Calculated properties

When C₉H₁₆N₂O₄S in No. 4 is calculated with r2SCAN+rVV10, the band gap pressure coefficient is -13.3 meV/GPa, the theoretical dE_g/d ln V is 0.29 eV, the theoretical rate of change of the minimum vertical gap with the natural logarithm of volume is 0.20 eV and the K is 22.0 GPa. We ran r2SCAN+rVV10 on PdSe₆Br₂ in No. 2 and found that its band gap pressure coefficient is -129 meV/GPa, its theoretical dE_g/d ln V is 2.29 eV, its theoretical rate of change of the minimum vertical gap with the natural logarithm of volume is 2.29 eV and its K is 17.7 GPa. When Y2Mo4O15 in P21/c is calculated with DFT (r2SCAN), the band gap pressure coefficient is 10.0 meV/GPa, the theoretical dE_g/d ln V is -0.43 eV, the theoretical rate of change of the minimum vertical gap with the natural logarithm of volume is 0.47 eV and the K is 43.3 GPa. We ran DFT (r2SCAN) on InZr₂(PO₄)₃ in No. 167 and found that its band gap pressure coefficient is 7.8 meV/GPa, its theoretical dE_g/d ln V is -0.97 eV, its theoretical rate of change of the minimum vertical gap with the natural logarithm of volume is -1.13 eV and its K is 126 GPa. We ran DFT (r2SCAN) on YCu₂ScO₄ in No. 164 and found that its band gap pressure coefficient is 5.6 meV/GPa, its theoretical dE_g/d ln V is -0.73 eV, its theoretical rate of change of the minimum vertical gap with the natural logarithm of volume is -0.55 eV and its K is 131 GPa. When Zn2MnSiO4(OH)2 in P21/c is calculated with r2SCAN+U, the band gap pressure coefficient is -23.8 meV/GPa, the theoretical dE_g/d ln V is 1.92 eV, the theoretical rate of change of the minimum vertical gap with the natural logarithm of volume is 1.87 eV, the logarithmic derivative of the magnetic moment with respect to volume is 0.04 and the K is 80.9 GPa. We ran DFT (r2SCAN) on MnTeS in No. 216 and found that its band gap pressure coefficient is -43.8 meV/GPa, its theoretical dE_g/d ln V is 1.54 eV, its theoretical rate of change of the minimum vertical gap with the natural logarithm of volume is 0.84 eV, its logarithmic derivative of the magnetic moment with respect to volume is 0.57 and its K is 35.2 GPa. We ran r2SCAN+rVV10 on C22H28CoN2O10 in P-1 and found that its band gap pressure coefficient is -92.6 meV/GPa, its theoretical dE_g/d ln V is 1.27 eV, its theoretical rate of change of the minimum vertical gap with the natural logarithm of volume is 1.24 eV, its logarithmic derivative of the magnetic moment with respect to volume is -0.04 and its K is 13.8 GPa. We ran DFT (r2SCAN) on GaTiV3Se8 in R3m and found that its band gap pressure coefficient is -33.7 meV/GPa, its theoretical dE_g/d ln V is 2.04 eV, its theoretical rate of change of the minimum vertical gap with the natural logarithm of volume is 2.81 eV, its logarithmic derivative of the magnetic moment with respect to volume is 0.24 and its K is 60.4 GPa. When CoFeF4 in P21/c is calculated with r2SCAN+U, the band gap pressure coefficient is -6.5 meV/GPa, the theoretical dE_g/d ln V is 0.73 eV, the theoretical rate of change of the minimum vertical gap with the natural logarithm of volume is 0.65 eV, the logarithmic derivative of the magnetic moment with respect to volume is 0.06 and the K is 112 GPa. When Sr2V2O7 in Cmc21 is calculated with DFT (r2SCAN), the band gap pressure coefficient is 10.0 meV/GPa, the theoretical dE_g/d ln V is -0.87 eV, the theoretical rate of change of the minimum vertical gap with the natural logarithm of volume is -2.73 eV and the K is 86.7 GPa. When ScHfV₂O₆ in No. 1 is calculated with r2SCAN+U, the band gap pressure coefficient is -7.2 meV/GPa, the theoretical dE_g/d ln V is 1.36 eV, the theoretical rate of change of the minimum vertical gap with the natural logarithm of volume is 1.34 eV, the logarithmic derivative of the magnetic moment with respect to volume is 0.22 and the K is 189 GPa. We ran r2SCAN+rVV10 on PdSe₆Cl₂ in No. 14 and found that its band gap pressure coefficient is -93.5 meV/GPa, its theoretical dE_g/d ln V is 1.73 eV, its theoretical rate of change of the minimum vertical gap with the natural logarithm of volume is 1.59 eV and its K is 18.5 GPa. We ran r2SCAN+U on CaFeSiO₅ in No. 15 and found that its band gap pressure coefficient is 26.0 meV/GPa, its theoretical dE_g/d ln V is -3.20 eV, its theoretical rate of change of the minimum vertical gap with the natural logarithm of volume is -3.26 eV, its logarithmic derivative of the magnetic moment with respect to volume is 0.30 and its K is 123 GPa. When Na₂CuP₄O₁₂ in No. 15 is calculated with DFT (r2SCAN), the band gap pressure coefficient is 11.0 meV/GPa, the theoretical dE_g/d ln V is -0.43 eV, the theoretical rate of change of the minimum vertical gap with the natural logarithm of volume is -0.43 eV, the logarithmic derivative of the magnetic moment with respect to volume is 0.02 and the K is 39.2 GPa. When Rb2C6O4Br2·2H2O in P21/c is calculated with r2SCAN+rVV10, the band gap pressure coefficient is -63.4 meV/GPa, the theoretical dE_g/d ln V is 1.27 eV, the theoretical rate of change of the minimum vertical gap with the natural logarithm of volume is 1.18 eV and the K is 20.0 GPa. We ran DFT (r2SCAN) on Sr₃Zr₂O₇ in No. 139 and found that its band gap pressure coefficient is 12.6 meV/GPa, its theoretical dE_g/d ln V is -1.76 eV, its theoretical rate of change of the minimum vertical gap with the natural logarithm of volume is -0.47 eV and its K is 140 GPa. When alpha-SrCN₂ is calculated with DFT (r2SCAN), the band gap pressure coefficient is 65.8 meV/GPa, the theoretical dE_g/d ln V is -3.71 eV, the theoretical rate of change of the minimum vertical gap with the natural logarithm of volume is -5.00 eV and the K is 56.4 GPa. We ran DFT (r2SCAN) on Ge₃O₄ in No. 55 and found that its band gap pressure coefficient is -109 meV/GPa, its theoretical dE_g/d ln V is 6.85 eV, its theoretical rate of change of the minimum vertical gap with the natural logarithm of volume is 5.56 eV and its K is 62.7 GPa. When C₁₇H₁₂FNO in No. 2 is calculated with r2SCAN+rVV10, the band gap pressure coefficient is -176 meV/GPa, the theoretical dE_g/d ln V is 2.03 eV, the theoretical rate of change of the minimum vertical gap with the natural logarithm of volume is 2.10 eV and the K is 11.5 GPa. When C₃₀H₃₀Er₂N₂O₁₆ in No. 2 is calculated with r2SCAN+rVV10 (remark: 4f levels left out), the band gap pressure coefficient is -122 meV/GPa, the theoretical dE_g/d ln V is 2.27 eV, the theoretical rate of change of the minimum vertical gap with the natural logarithm of volume is 1.95 eV and the K is 18.6 GPa. We ran r2SCAN+rVV10 on Cs₂AgP in No. 63 and found that its band gap pressure coefficient is -62.2 meV/GPa, its theoretical dE_g/d ln V is 1.38 eV, its theoretical rate of change of the minimum vertical gap with the natural logarithm of volume is 0.96 eV and its K is 22.2 GPa. When PdSiTe₃ in No. 12 is calculated with r2SCAN+rVV10, the band gap pressure coefficient is -182 meV/GPa, the theoretical dE_g/d ln V is 3.59 eV, the theoretical rate of change of the minimum vertical gap with the natural logarithm of volume is 3.42 eV and the K is 19.7 GPa. We ran r2SCAN+rVV10 on VC10N2H8F3 in I222 and found that its band gap pressure coefficient is 10.7 meV/GPa, its theoretical dE_g/d ln V is -0.33 eV, its theoretical rate of change of the minimum vertical gap with the natural logarithm of volume is -0.36 eV, its logarithmic derivative of the magnetic moment with respect to volume is 0.01 and its K is 31.3 GPa.